First-principles data

An O atom (bonded to 2 In and 1 Ga; 3.32 Å from the defect) at an O vacancy holding one H (charge -1; as H on metal; the missing O was bonded to 3 In and 1 Ga; nearest metals Ga at 2.0 Å, In at 2.3 Å, In at 2.3 Å, In at 2.8 Å and Zn at 3.5 Å) in amorphous mixed oxide of indium, gallium and zinc in the atomic proportions 3:2:1 was studied in HSE06 on r²SCAN geometries (remark: such values missed their lab check; a learned potential made the glass; it may ionize in a larger cell; metals trap two of the electrons, and in HSE06 such forms are almost never as stable as charge +1; includes a lasting rearrangement of the glass), where its ¹⁷O quadrupole coupling constant (C_Q) equals 6.05 MHz. Within LAK on r²SCAN geometries, an O atom (bonded to 2 In and 1 Zn; 3.72 Å from the defect) at an O vacancy holding two H (charge +2; as one H on metal and a hydroxyl; the missing O was bonded to 3 In; nearest metals In at 2.0 Å, In at 2.1 Å, In at 2.3 Å, Zn at 3.1 Å and In at 3.2 Å) in InGaZnO4 in the amorphous phase (remark: such values missed their lab check; a learned potential made the glass) is found to have a ¹⁷O quadrupole coupling constant (C_Q) of 2.94 MHz. An O atom (neighbours Ga at 1.87 Å (which has 4 O), In at 2.15 Å (6 O), In at 2.19 Å (5 O), In at 2.62 Å (5 O); 2.85 Å from the defect) at interstitial H (charge -1; as H on metal; nearest metals In at 1.7 Å, Ga at 2.6 Å, Zn at 2.7 Å, Ga at 2.8 Å and Zn at 3.1 Å) in amorphous mixed oxide of indium, gallium and zinc in the atomic proportions 2:1:3 was studied in LAK on r²SCAN geometries (remark: such values missed their lab check; a learned potential made the glass; usually not the lowest form at this charge; includes a lasting rearrangement of the glass), where its ¹⁷O quadrupole coupling constant (C_Q) equals 3.71 MHz and its electric-field-gradient (EFG) asymmetry η equals 0.19. An O atom (bonded to 3 In and 1 Zn at 2.06 to 2.19 Å) in amorphous In-Ga-Zn oxide (In:Ga:Zn = 1:1:2) (defect-free, quenched sample 3) was studied in HSE06 on r²SCAN geometries (remark: such values missed their lab check; a learned potential made the glass), where its ¹⁷O quadrupole coupling constant (C_Q) equals 1.51 MHz. Within LAK on r²SCAN geometries, an O atom (bonded to 1 In and 3 Zn at 1.95 to 2.14 Å) in amorphous mixed oxide of indium, gallium and zinc in the atomic proportions 5:1:6 (no defects, quench #4) (remark: such values missed their lab check; a learned potential made the glass) is found to have a ¹⁷O quadrupole coupling constant (C_Q) of -2.37 MHz. Within HSE06 on r²SCAN geometries, an O atom (neighbours Ga at 1.85 Å (which has 3 O), Zn at 1.99 Å (4 O), In at 2.17 Å (5 O); 2.41 Å from the defect) at an O vacancy (charge 0; the missing O was bonded to 1 In, 2 Ga and 1 Zn; nearest metals Ga at 1.7 Å, Ga at 1.7 Å, Zn at 1.8 Å, In at 2.7 Å and Ga at 3.2 Å) in amorphous In-Ga-Zn oxide (In:Ga:Zn = 1:3:6) (remark: such values missed their lab check; a learned potential made the glass) is found to have a ¹⁷O quadrupole coupling constant (C_Q) of 4.77 MHz and an electric-field-gradient (EFG) asymmetry η of 0.69. Within LAK on r²SCAN geometries, an O atom (bonded to 1 In, 1 Ga and 1 Zn; 3.67 Å from the defect) at an O vacancy (charge 0; the missing O was bonded to 1 In, 1 Ga and 1 Zn; nearest metals Ga at 1.4 Å, Zn at 1.6 Å, In at 2.4 Å, Ga at 3.1 Å and In at 3.4 Å) in amorphous In-Ga-Zn oxide (In:Ga:Zn = 1:3:2) (remark: such values missed their lab check; a learned potential made the glass) is found to have a ¹⁷O quadrupole coupling constant (C_Q) of 4.68 MHz. Within HSE06 on r²SCAN geometries, an O atom (bonded to 2 In and 1 Zn; 3.66 Å from the defect) at interstitial H (charge -1; as H on metal; nearest metals Zn at 1.6 Å, In at 2.2 Å, Ga at 2.2 Å, Ga at 3.3 Å and Zn at 3.6 Å) in amorphous mixed oxide of indium, gallium and zinc in the atomic proportions 1:2:1 (remark: such values missed their lab check; a learned potential made the glass; usually not the lowest form at this charge; includes a lasting rearrangement of the glass) is found to have a ¹⁷O quadrupole coupling constant (C_Q) of 5.74 MHz. An O atom (bonded to 4 In at 2.04 to 2.35 Å) in amorphous mixed oxide of indium, gallium and zinc in the atomic proportions 2:1:1 (no defects, quench #6) was studied in HSE06 on r²SCAN geometries (remark: such values missed their lab check; a learned potential made the glass), where its ¹⁷O quadrupole coupling constant (C_Q) equals -2.50 MHz. Within LAK on r²SCAN geometries, an O atom (bonded to 2 In and 1 Ga; 3.10 Å from the defect) at interstitial H (charge -1; as H on metal; nearest metals Ga at 1.6 Å, In at 1.9 Å, Ga at 2.7 Å, In at 2.9 Å and Ga at 3.0 Å) in indium gallium oxide (amorphous, 1 In per 1 Ga) (remark: such values missed their lab check; a learned potential made the glass; usually not the lowest form at this charge) is found to have a ¹⁷O quadrupole coupling constant (C_Q) of 4.60 MHz. Within HSE06 on r²SCAN geometries, an O atom (neighbours Ga at 1.80 Å (which has 4 O), Ga at 1.87 Å (5 O), In at 2.19 Å (6 O); 2.49 Å from the defect) at an O vacancy (charge +2; the missing O was bonded to 2 In and 2 Ga; nearest metals In at 2.1 Å, Ga at 2.4 Å, Ga at 2.5 Å, In at 2.5 Å and Ga at 3.6 Å) in indium gallium oxide (amorphous, 1 In per 2 Ga) (remark: such values missed their lab check; a learned potential made the glass) is found to have a ¹⁷O quadrupole coupling constant (C_Q) of 6.92 MHz and an electric-field-gradient (EFG) asymmetry η of 0.63. Within HSE06 on r²SCAN geometries, an O atom (bonded to 2 In, 1 Ga and 1 Zn at 1.86 to 2.33 Å) in amorphous mixed oxide of indium, gallium and zinc in the atomic proportions 4:2:3 (no defects, quench #3) (remark: such values missed their lab check; a learned potential made the glass) is found to have a ¹⁷O quadrupole coupling constant (C_Q) of -2.51 MHz. Within HSE06 on r²SCAN geometries, an O atom (bonded to 3 In; 3.50 Å from the defect) at an O vacancy (charge 0; the missing O was bonded to 1 In and 3 Ga; nearest metals In at 1.8 Å, Ga at 2.0 Å, Ga at 2.3 Å, Ga at 2.3 Å and Zn at 3.5 Å) in amorphous mixed oxide of indium, gallium and zinc in the atomic proportions 2:3:1 (remark: such values missed their lab check; a learned potential made the glass; the sign means little, as η is near 1) is found to have a ¹⁷O quadrupole coupling constant (C_Q) of 5.40 MHz. An O atom (bonded to 3 In and 1 Zn; 3.79 Å from the defect) at interstitial H (charge +1; as a hydroxyl; nearest metals Zn at 2.3 Å, In at 2.7 Å, Zn at 2.7 Å, Zn at 2.8 Å and In at 2.8 Å) in indium zinc oxide (amorphous, 1 In per 3 Zn) was studied in r2SCAN (remark: such values missed their lab check; a learned potential made the glass), where its ¹⁷O quadrupole coupling constant (C_Q) equals 4.26 MHz and its electric-field-gradient (EFG) asymmetry η equals 0.65. Within r2SCAN, an O atom (bonded to 2 In and 2 Zn; to 2 In, 1 Ga and 1 Zn without the defect; 3.80 Å from the defect) at an O vacancy holding one H (charge +1; as H on metal; the missing O was bonded to 2 In, 1 Ga and 1 Zn; nearest metals In at 2.1 Å, Ga at 2.1 Å, In at 2.2 Å, Zn at 2.4 Å and Zn at 3.4 Å) in amorphous In-Ga-Zn oxide (In:Ga:Zn = 4:1:1) (remark: such values missed their lab check; a learned potential made the glass) is found to have a ¹⁷O quadrupole coupling constant (C_Q) of 2.90 MHz and an electric-field-gradient (EFG) asymmetry η of 0.40. Within r2SCAN, an O atom (of a hydroxyl; neighbours In at 2.22 Å (which has 4 O), In at 2.28 Å (5 O), In at 2.47 Å (6 O); H at 0.980 Å; 0.98 Å from the defect) at an O vacancy holding two H (charge +2; as one H on metal and a hydroxyl; the missing O was bonded to 4 In; nearest metals In at 2.0 Å, In at 2.1 Å, In at 2.7 Å, In at 2.8 Å and In at 3.8 Å) in In2O3 in the amorphous phase (remark: such values missed their lab check; a learned potential made the glass) is found to have a ¹⁷O quadrupole coupling constant (C_Q) of -5.11 MHz and an electric-field-gradient (EFG) asymmetry η of 0.78.